Calculated properties

wurtzite AlN in P63mc, Be on Al's site next to Sc on Al's site, charge 0, spin 1/2, about C1 symmetry, nucleus: N with 4 Al at 1.89 to 1.90 Å, 2.87 Å from the atom with the most spin by HSE06 → PAW-sphere p spin population of the atom 0.033 electrons
shorted metal-ferroelectric-metal structure of Pca2_1 HfO₂(001) with Ti-terminated TiN(111) as top and bottom electrodes, 8 cation planes thick, rock-salt TiN strained to fit the film, abrupt single-domain model, polarization counted from cubic fluorite, with 1 O removed for each outermost cation at its top interface by TASK on r2SCAN+rVV10 geometries (remark: not checked against measurements; electrons in the film probably pin an interface's barrier) → polarisation-induced change in mean electron barrier Δφn (both interfaces, up state minus down state) -0.85 eV
monoclinic HfO2 in P21/c, S on O's site next to interstitial Cu, charge 0, spin 1/2, on the O site with 3 Hf at a mean 2.08 Å, about C1 symmetry by DD-PBE0 on HSE06 geometries (remark: this charge is never the stable one) → integrated spin density summed over all Cu sites 0.27 electrons, integrated spin density summed over all Hf sites 0.35 electrons, integrated spin density summed over all O sites 0.36 electrons, integrated spin density summed over all S sites 0.01 electrons
elementary step RuCl₂(CO)₃* → RuCl₂(CO)₂* + CO* over Ru(0001) in the presence of 7.9 preadsorbed NH species per nm², surface cell area 1.02 nm² by harmonic transition-state theory on optB88-vdW//rev-vdW-DF2 (remark: the same calculation in rev-vdW-DF2 missed its lab check on clean surfaces' barriers; the layer rearranges into a higher form than its reference, and a lower one may exist; the barrier may be too high, as the path starts above the reactants' lowest state; may be too fast, as any rise to the separated fragments isn't counted) → log10(kf/s⁻¹) at 200 °C 8.5, log10(kf/s⁻¹) at 300 °C 9.2, log10(kf/s⁻¹) at 400 °C 9.7
SiH2I2 adsorbed on Si-terminated CoSi2(111) precovered with 3.6 CO per nm², 1.12 nm² cell by rev-vdW-DF2 → Bader charge on the adsorbate (net) 0.09 e, work function change upon adsorption, ΔΦ -0.49 eV, harmonic ν_max of the adsorbate 2194 cm^-1
beta-Ga2O3 in C2/m, Co on Ga's site, on the Ga site with 6 O neighbours at a mean 2.00 Å, net spin 0 μB at charge 0 and 1 μB at charge -1, in a metastable form at charge -1 by HISS + one-dimensional multiphonon theory with HSE06 coupling (remark: the spin is unsure; a lower electronic state was found; a real capture probably passes through an excited state; other routes probably dominate; depends on where the coupling is taken; such values missed their lab check badly, and real capture can be far faster) → direct multiphonon-emission cross section for conduction-band electron capture at 300 K, q = 0 4.8e-18 cm²
Al–F bond cleavage in Al(N(CH₃)₂)2F* to give Al(N(CH₃)₂)2* and F* on the Al-terminated (101̄1) surface of Ni₂Al₃ by harmonic transition-state theory on rev-vdW-DF2 (remark: this method missed its lab check on barriers) → log10(kf/s⁻¹) at 200 °C 0.1, log10(kf/s⁻¹) at 300 °C 2.3, log10(kf/s⁻¹) at 400 °C 3.9, log10(k_rev/s⁻¹) at 300 °C, per site at unit coverages 6.3, log₁₀ of the surface reaction probability per collision from the gas phase at 300 °C 0.0
MoO₂Cl₂ on GaN(0001) covered by Cl at three-quarters of a monolayer, counted per top Ga atom, undissociated, 0.95 molecules/nm² by r2SCAN+rVV10 (remark: not checked against measurements; distant slab atoms move, so it may depend on the cell's size; the slab has an unscreened polarization field) → Ead (negative values indicate attraction to the surface) -0.71 eV
reaction Co(acac)2* → Co(CH3C(O)CHC(CH2)O)(acac)* + H* on Co/Si-terminated CoSi(100) precovered with 6.4 Cl per nm², 1.56 nm² cell, acac: acetylacetonate by harmonic transition-state theory on optB88-vdW//rev-vdW-DF2 (remark: the same calculation in rev-vdW-DF2 missed its lab check on clean surfaces' barriers; any barrier to entering the layer is left out; may be too fast, as any rise to the separated fragments isn't counted) → base-10 logarithm of the reaction probability per incident gas molecule at 300 °C, if not blocked by the layer -7.0
β-Si₃N₄(0001) with surface densities of 6.0 nm⁻² for NH₂ and 6.0 nm⁻² for NH, band of the N-H stretch of hydrogen-bonded NH bonded to two Si (one mode per cell) at the reacting site after the step N-H* + Si(nPr)(OMe)3 → N-Si(nPr)(OMe)2* + MeOH, cell area 1.5 nm² by rev-vdW-DF2 (remark: the product may have lower forms) → average bond length for the stretching mode 1.038 angstrom
rutile tin(IV) oxide in No. 136, Ta-Ga pair (Ta_Sn–Ga_Sn), charge +1, spin 1/2, about Cs symmetry, nucleus: Ta with 6 O at 1.90 to 2.06 Å, part of the defect, 4.83 Å from the atom with the most spin by DD-PBE0 on HSE06 geometries → atomic spin population (Voronoi partitioning) 0.000 electrons
amorphous oxide with a metal composition of In:Ga:Zn = 5:1:6, nearest metal to an H on metal at interstitial H (charge -1) by HSE06 on r2SCAN geometries (remark: such values missed their lab check; a learned potential made the glass; some sites include a lasting rearrangement of the glass; most sites probably have a lower form) → absolute ⁶⁷Zn C_Q (mean of 18 sites where that metal is Zn) 20.5 MHz, ⁶⁷Zn NMR quadrupolar coupling magnitude abs(C_Q), lowest of 18 Zn sites 9.4 MHz, unsigned ⁶⁷Zn QCC (C_Q), max. over 18 Zn sites 30.2 MHz, 1σ dispersion in the magnitude of C_Q (e²qQ/h) for ⁶⁷Zn over 18 zinc sites 6.7 MHz, mean magnitude of the nuclear quadrupole coupling constant C_Q of ⁶⁷Zn over the 14 sites bonded to 3 O and 1 H 21.3 MHz, mean magnitude of the nuclear quadrupole coupling constant C_Q of ⁶⁷Zn over the 4 sites bonded to 4 O and 1 H 17.5 MHz
non-crystalline In-Zn oxide of metal composition In:Zn = 1:5, O atom (bonded to 2 In and 2 Zn; 2.96 Å from the defect) at an O vacancy holding two H (charge 0; as two H on metals; the missing O was bonded to 4 Zn; nearest metals Zn at 1.7 Å, Zn at 2.0 Å, Zn at 2.1 Å, Zn at 2.6 Å and In at 3.1 Å) by HSE06 on r2SCAN geometries (remark: such values missed their lab check; a learned potential made the glass) → ¹⁷O quadrupolar coupling constant C_Q 2.28 MHz
added Sb atom in a-ZrB₂, largest interstitial voids as initial sites, relaxed, arithmetic mean over sites by RPBE on r2SCAN geometries (remark: not checked against measurements; a learned potential made the glass) → solution energy with respect to elemental bulk Sb 2.17 eV
bare W(110) surface, band of the W-O stretch of O bonded to Mo and W (mixed with the Mo-O stretch of O bonded to Mo and W; one mode per cell) at the reacting site after the step MoO2Cl2 → MoO2Cl* + Cl*, cell area 1.1 nm² by r2SCAN+rVV10 (remark: such values missed their lab check in r2SCAN+rVV10; the product may have lower forms) → wave number (harmonic) 477 cm^-1
perovskite BaTiO3 with 1 Nb for Ti and 1 N for O in 8 formula units, lowest arrangement found, stress-free, space group Cm, pseudocubic axes a ≤ b ≤ c, single domain at 0 K and fixed strain by PBEsol (remark: the same calculation in r2SCAN+rVV10 missed its lab check; the cell is polar, so this may be a frozen ferroelectric's response) → static relative permittivity εr (lowest principal value) 28.8, intermediate principal component of the diagonalized static dielectric tensor 60.9, highest principal value of the static permittivity tensor 77.6